Computed values

Q: What does ωB97M-V//ωB97X-D3(BJ) give for the gas-phase dissociation IrCp(C2H4)⁻ → Ir(C2H4)⁻ + Cp (remark: not checked against measurements; a ground state's spin is unsure; spin-contaminated)?
A: The dissociation energy at 0 K is 4.28 eV.

Task: estimate the ωB97M-V//ωB97X-D3(BJ) result for gas-phase fragmentation of the CoHF₂⁻ anion to CoF₂⁻ and atomic hydrogen (remark: not checked against measurements).
Answer: dissociation energy at 0 K 2.24 eV

Q: What does ωB97M-V//ωB97X-D3(BJ) give for the gas-phase dissociation GaH2(NMe2)⁺ → GaH(NMe2) + H⁺ (remark: not checked against measurements)?
A: The dissociation energy at 0 K is 9.07 eV.

Task: estimate the ωB97M-V//ωB97X-D3(BJ) result for the gas-phase dissociation Hf(SiH3)(OMe)3⁺ → Hf(SiH3)(OMe)2⁺ + OCH3 (remark: not checked against measurements).
Answer: dissociation energy at 0 K 3.49 eV

Task: estimate the ωB97M-V//ωB97X-D3(BJ) result for the gas-phase dissociation RuCp(allyl)(CO)⁺ → RuCp(CO)⁺ + allyl (remark: not checked against measurements).
Answer: dissociation energy at 0 K 2.80 eV

Task: estimate the ωB97M-V//ωB97X-D3(BJ) result for the gas-phase dissociation WCl5(OH)⁺ → WCl4(OH)⁺ + Cl (remark: not checked against measurements).
Answer: dissociation energy at 0 K 0.54 eV

Task: estimate the ωB97M-V//ωB97X-D3(BJ) result for the gas-phase dissociation AlF2Cl⁻ → AlF2 + Cl⁻ (remark: not checked against measurements).
Answer: dissociation energy at 0 K 2.45 eV

Q: What does ωB97M-V//ωB97X-D3(BJ) give for the gas-phase dissociation Ta(NtBu)(NEtMe)2⁺ (rearranged) → Ta(NEtMe)2⁺ (rearranged) + NtBu (remark: not checked against measurements; a ground state's spin is unsure)?
A: The dissociation energy at 0 K is 5.70 eV.